[r2SCAN] amorphous InGaZnO_x (In/Ga/Zn molar ratio 4/2/3), O atom (bonded to 2 In, 1 Ga and 1 Zn; 3.77 Å from the defect) at interstitial H (charge +1; as a hydroxyl; nearest metals Zn at 2.4 Å, Zn at 2.5 Å, Ga at 2.6 Å, In at 2.7 Å and In at 2.8 Å) (remark: such values missed their lab check; a learned potential made the glass): ¹⁷O quadrupolar coupling constant C_Q = -3.16 MHz, quadrupole asymmetry parameter η = 0.36
[r2SCAN] amorphous In-Ga-Zn oxide (In:Ga:Zn = 2:1:1), O atom (bonded to 2 In, 1 Ga and 1 Zn at 1.91 to 2.26 Å), defect-free, quenched sample 5 (remark: such values missed their lab check; a learned potential made the glass; the sign means little, as η is near 1): ¹⁷O quadrupolar coupling constant C_Q = -2.29 MHz, quadrupole asymmetry parameter η = 0.90
[r2SCAN] amorphous InGaZnO4 of low density (5.24 g/cm³), O atom (bonded to 2 Ga and 1 Zn; 2.78 Å from the defect) at an O vacancy (charge +2; the missing O was bonded to 2 Ga and 1 Zn; nearest metals Ga at 2.2 Å, Zn at 2.3 Å, Ga at 2.6 Å, Zn at 3.0 Å and Ga at 3.3 Å) (remark: such values missed their lab check; a learned potential made the glass; the structure isn't a minimum in HSE06; includes a lasting rearrangement of the glass): ¹⁷O quadrupolar coupling constant C_Q = 5.80 MHz, quadrupole asymmetry parameter η = 0.72
[HSE06 on r2SCAN geometries] amorphous InGaZnO_x (In/Ga/Zn molar ratio 10/1/1), O atom (bonded to 4 In at 2.13 to 2.24 Å), pristine, quenched model 4 (remark: such values missed their lab check; a learned potential made the glass): ¹⁷O quadrupolar coupling constant C_Q = -0.95 MHz